Computed values

formula  symmetry  functional  remark  theoretical band gap [eV]  observed
cubic Be3 Cd4 O12 Se1 Si3  P-43n  HSE06  -  4.4  -
monoclinic Br9 Cs3 Na1 V2  C2/m  HSE06  -  0.8  -
cubic Bi1 In1 Ni1  F-43m  HSE06  -  0.0  -
trigonal Cr1 Nb2 O9 Sr3  P-3m1  HSE06  -  0.0  -
Ce2UPu3P6  C2/m  r2SCAN  -  0.0  -
triclinic Ag8 Cu1 F6  P-1  r2SCAN  -  0.0  -
Rb2NaGaCl6  P-3m1  HSE06  -  4.7  -
Cs2UO2Br4  P21/c  HSE06  -  3.5  -
orthorhombic In9 La3 Pd2  Immm  r2SCAN  -  0.0  -
tetragonal Al2 Hg1 O4  I-4  HSE06  -  3.0  -
orthorhombic Au3 Rb2 Tl1  Pmma  r2SCAN  -  0.0  -
monoclinic H13 N3 O8 S2  C2  HSE06  -  7.0  -
hexagonal As2 Ba3 Ca3 P4  P-62m  HSE06  -  0.7  -
TlHgAuS2  P2/c  HSE06  -  1.0  -
cubic Na1 O8 Pd6 Y1  Pm-3  HSE06  -  0.5  -
orthorhombic As1 In3 Se3  Pmn21  HSE06  -  1.0  -
trigonal Ce1 Mo1 O6 Pa1  P-31c  HSE06  -  1.3  -
orthorhombic elemental phosphorus  Amm2  HSE06  -  1.5  P (bulk phosphorene (black phosphorus)): band gap = 0.3 eV (298 K, bulk)
monoclinic U3F12·H2O  Cm  r²SCAN+U  -  1.6  band gap = 3.8 eV
trigonal Ag2 Cl8 Cs3 Sc1  P-3m1  HSE06  -  4.6  -
ScCl3  R-3  HSE06  -  5.2  -
monoclinic Se3 Sn1 Te2 Y6  C2/m  HSE06  -  0.0  -
tetragonal Ga1 Hf1 S1  P4/nmm  HSE06  -  0.0  -
tetragonal Ca1 Mg14 Ni1 O16  P4/mmm  HSE06  -  5.5  -
orthorhombic Cl1 O3 Se1 Tm1  Pnma  HSE06  4f levels left out  6.0  -
monoclinic Ac1 Ce1 Rb2 Se4  P2/m  HSE06  -  3.1  -
monoclinic Dy1 Er2 In3 Te6  C2/m  HSE06  4f levels left out  0.2  -
Hg(ClO4)2·6H2O  P-3m1  r²SCAN+rVV10  -  4.2  -
orthorhombic Cu1 Ni2 S2 Se1  Cmc21  HSE06  -  0.0  -
orthorhombic As1 Ba2 Bi1 Zn1  Cmc21  HSE06  -  0.1  -
rhombohedral Ag2 Al1 Ca1  R-3m  r2SCAN  -  0.0  -
monoclinic Ac2 Rb3 S6 Th1  C2/m  r²SCAN+rVV10  -  0.0  -